Calculated properties

- TaNi4Al3 [Im-3m]: DFT (r2SCAN) theoretical density 8.21 g/cm3, E_compound − E_competing phases 100 meV per atom, E_coh per atom 5.15 eV/atom, DOS at the Fermi level 0.56 per eV per atom
- VCu3O6 [Cmc21]: r2SCAN+U theoretical density 4.47 g/cm3, E_compound − E_competing phases 87 meV per atom
- CaAgSn [P-6m2]: DFT-PBEsol theoretical density 6.26 g/cm3, DOS at the Fermi level 0.24 per eV per atom
- Rb2SiP2 [Ibam]: r2SCAN+rVV10 theoretical density 2.97 g/cm3, E_compound − E_competing phases -106 meV per atom, E_coh per atom 3.32 eV/atom
- AlNdSrO4 [I4mm]: r2SCAN+rVV10 theoretical density 6.26 g/cm3, E_compound − E_competing phases -1 meV per atom
- Al8Co5 [I-43m]: DFT (r2SCAN) theoretical density 5.19 g/cm3, E_compound − E_competing phases 179 meV per atom, E_coh per atom 4.32 eV/atom, DOS at the Fermi level 0.29 per eV per atom
- Rh2Pd3 [R-3m]: DFT-PBEsol theoretical density 12.35 g/cm3, E_compound − E_competing phases 22 meV per atom, DOS at the Fermi level 1.78 per eV per atom
- Cr2GaC [P63/mmc]: DFT (r2SCAN) theoretical density 6.50 g/cm3, E_compound − E_competing phases -40 meV per atom, E_coh per atom 4.46 eV/atom, DOS at the Fermi level 0.37 per eV per atom [experimental value: density = 6.81 g/cm³ (theoretical density from lattice parameters)]
- MgPd8 [I4/mmm]: DFT (r2SCAN) theoretical density 10.78 g/cm3, E_compound − E_competing phases 4 meV per atom, E_coh per atom 4.06 eV/atom, DOS at the Fermi level 1.35 per eV per atom
- ordered Mg1.5Zn0.5Au [Cmmm]: DFT (r2SCAN) theoretical density 8.45 g/cm3, E_compound − E_competing phases 28 meV per atom, E_coh per atom 2.69 eV/atom, DOS at the Fermi level 0.27 per eV per atom
- CuCaGe2 [Cmcm]: DFT (r2SCAN) theoretical density 5.43 g/cm3, E_compound − E_competing phases 20 meV per atom, E_coh per atom 3.88 eV/atom, DOS at the Fermi level 0.27 per eV per atom
- Ag2SrGeS4 [I222]: DFT (r2SCAN) theoretical density 4.63 g/cm3, E_compound − E_competing phases -23 meV per atom, E_coh per atom 3.79 eV/atom [experimental value: Ag2SrGeS4 (tetragonal, I-42m): density = 4.688 g/cm³ (calculated from X-ray cell)]